Calculated properties

r2SCAN+SOC run on MoHfSi [#69] finished: heat of formation = -0.51 eV/atom